Computed values

formula	symmetry	method	remark	energy of formation [eV per atom]
Ta2S5	I4/mmm	RPBE	doubtful: it includes the strain energy of another functional's geometry	-0.49